{"formula": "Ir(111) under a methylated silica monolayer that faces it with 2 methyl groups and 2 hydroxyl groups per Si8O12 cell", "case": "low-k model surface", "xc": "r2SCAN+rVV10", "remark": "not checked against measurements; an idealized interface", "work of adhesion [J/m²]": 0.302}
{"formula": "amorphous Y2Si2O7", "case": "reaction Y-O + H2O → Y-OH + H-O of one molecule with one Y-O bond, at one 2.26 Å bond picked for a low product, with the attacked Y bonded to 8 O, and the leaving O to 1 Si and 2 Y at angles of 98° and 141° to the bond", "xc": "r2SCAN+rVV10", "remark": "not checked against measurements; a learned potential made the glass; other bonds change too; the search is unsure in glasses with a metal", "energy of the molecule beside the bond before it reacts (relative to the free gas and the empty glass) [eV]": -1.74}
{"formula": "reaction of adsorbed AlCl with adsorbed H to give adsorbed Al and adsorbed HCl on the Al/Rh-terminated (110) surface of RhAl", "xc": "rev-vdW-DF2", "remark": "this method puts whole depositions too far uphill", "reaction energy (each species adsorbed separately) [eV]": 2.29}
{"formula": "bare RuAl(110)", "case": "surface Al atom (bonded to 6 Ru and 3 Al, and to O of the adsorbate; 0.1 Å above the adsorbate-free surface's top heavy atom) beside reacted MoOCl4 (split into Cl3MoO (on Al and Ru) and Cl (on Al and Ru)), coverage 1.00 per nm²", "xc": "r2SCAN ΔSCF on r2SCAN+rVV10 geometries", "remark": "its lab check passed, but had no case like this; its calibration, in a metal, may not carry over; other products may be lower", "core-level Al 2p3/2 binding energy (from the Fermi level, calibrated to one measured line) [eV]": 72.18}
{"formula": "pair of neutral Nb and Sb atoms in vacuum", "case": "lowest state found, referenced to the free atoms", "xc": "scalar-relativistic LDA", "remark": "not checked against measurements", "interaction energy (0.35 Å apart) [eV]": 8244.0, "interaction energy (0.4 Å apart) [eV]": 5649.1, "interaction energy (0.45 Å apart) [eV]": 4036.5, "interaction energy (0.5 Å apart) [eV]": 2994.5, "interaction energy (0.6 Å apart) [eV]": 1724.0, "interaction energy (0.7 Å apart) [eV]": 1006.8}
{"formula": "reaction Nb(Cp)* + H* → Nb* + CpH* on Si-terminated NbSi2(10-12)", "xc": "r2SCAN+rVV10//rev-vdW-DF2", "remark": "the same calculation in rev-vdW-DF2 missed its lab check; the saddle has no imaginary mode on a rigid slab; the saddle is only one stage's, and another may be higher; the barrier may be too low, as DFT didn't follow the whole path; DFT didn't follow the whole path", "activation barrier from the separately adsorbed reactants [eV]": 4.08}
{"formula": "Al(CH3)Cl on Al-terminated Al3Ti(110)", "xc": "RPBE//rev-vdW-DF2", "remark": "the same calculation in rev-vdW-DF2 missed its lab check", "formation energy (against Al(s), CH4(g), HCl(g) and H2(g)) [eV]": -1.08}
{"formula": "amorphous indium-gallium oxide (3:1 In:Ga)", "case": "In atom (with a share of the trapped electrons; neighbours O at 2.04, 2.11 and 2.16 Å; nearest metal In at 2.84 Å; 3.18 Å from the defect) at interstitial H (charge -1; as a hydroxyl; nearest metals In at 2.6 Å, In at 2.6 Å, In at 2.7 Å, Ga at 2.8 Å and Ga at 2.9 Å)", "xc": "r2SCAN", "remark": "not checked against measurements; a learned potential made the glass; it may ionize in a larger cell; metals trap two of the electrons, and in HSE06 such forms are almost never as stable as charge +1; without the cell's charged background, about 0.2 eV higher per unit of positive charge; with the core hole its sign may differ", "initial-state In 1s binding-energy shift (relative to its element's mean in the defect-free film) [eV]": 0.16, "initial-state In 1s binding-energy shift (relative to the same atom without the defect) [eV]": -0.09}
{"formula": "splitting of a free CrI3 molecule into neutral CrI2 and I fragments", "xc": "PBE0-D3(BJ)//ωB97X-D3(BJ)", "remark": "not checked against measurements; includes a large, rough spin-orbit shift", "bond dissociation energy at 0 K [eV]": 1.62}
{"formula": "β-N4Si3", "case": "substitutional sulfur on the nitrogen site, charge -2, spin 1/2, on the N site with 3 Si at a mean 1.74 Å, about C1 symmetry, nucleus: Si with 3 N at 1.80 to 1.87 Å, 1 S at 2.22 Å and 1 Si at 2.44 Å, 2.87 Å from the atom with the most spin", "xc": "HSE06", "remark": "this charge is never the stable one; the isotropic part lacks core polarization", "isotropic ²⁹Si hyperfine coupling a [MHz]": -72.3, "axial ²⁹Si hyperfine coupling b (A∥ = a + 2b) [MHz]": -10.0}
{"formula": "reaction NH* → H* + N* on N-terminated ε-TaN(10-11)", "xc": "harmonic transition-state theory on r2SCAN+rVV10//rev-vdW-DF2", "remark": "the same calculation in rev-vdW-DF2 missed its lab check on barriers", "log10 of the forward rate constant in s⁻¹ (200 °C)": -3.1, "log10 of the forward rate constant in s⁻¹ (300 °C)": -0.3, "log10 of the forward rate constant in s⁻¹ (400 °C)": 1.6, "log10 of the backward rate constant in s⁻¹ (300 °C, per site at unit coverages)": -1.3}
{"formula": "Ni diffusion along the Σ5 (210)[001] symmetric tilt grain boundary in fcc Cu", "xc": "RPBE", "remark": "the same calculation in r2SCAN missed its lab check", "migration barrier of the pair of substitutional Ni and a vacancy on Cu sites (along [1-20]) [eV]": 0.44, "migration barrier of the Ni interstitial or interstitialcy (along [001]) [eV]": 0.58, "migration barrier of the Ni interstitial or interstitialcy (along [1-20]) [eV]": 0.84}
{"formula": "the gas-phase reaction TeEt2 + HF → TeEtF + C2H6", "xc": "transition-state theory on CCSD(T)//PBE0-D3(BJ)", "remark": "not checked against measurements; the barrier from the reactants' complex may be much higher", "log10 of the rate per molecule in s⁻¹ under 100 Pa of the co-reactant (200 °C)": -22.2, "log10 of the rate per molecule in s⁻¹ under 100 Pa of the co-reactant (300 °C)": -17.8, "log10 of the rate per molecule in s⁻¹ under 100 Pa of the co-reactant (400 °C)": -14.7}
{"formula": "Si0.5Ge0.5(100)-(2×1), with one H on each dimer atom, then modified (added HF: 3.3 per nm²)", "case": "recoil ejection of SiF3 from the surface, kick along the outward normal to the group SiF3 as a whole, which has 1 Si-Ge bond to the surface and whose Si lies 1.40 Å below the highest atom, 1.22 nm² cell at 0 K, one trajectory after a recoil of 4.517 eV", "xc": "r2SCAN molecular dynamics", "greatest force pulling the SiF3 back [eV/Å]": 1.94, "rise of the SiF3 at the greatest force [Å]": 0.90, "angle of its flight from the normal (as the SiF3 comes clear) [degrees]": 37, "kinetic energy of its lateral motion (as the SiF3 comes clear) [eV]": 0.17, "kinetic energy of its rotation and vibration (as the SiF3 comes clear) [eV]": 0.17, "kinetic energy of the slab (as the SiF3 comes clear) [eV]": 0.20}
{"formula": "O3W", "sg": "P21/c, monoclinic", "case": "substitutional chlorine on the oxygen site, Wyckoff position 4e, coordinated by 2 W at 1.97 Å on average", "xc": "r2SCAN with HSE06 band edges", "remark": "a further charge may be stable; this method missed its lab check", "highest stable charge [e]": 1, "lowest stable charge [e]": 0.00}
{"formula": "gaseous AlH2", "case": "name: aluminium dihydride", "xc": "B2GP-PLYP-D3(BJ)//ωB97X-D3(BJ)", "adiabatic ionization energy [eV]": 7.06}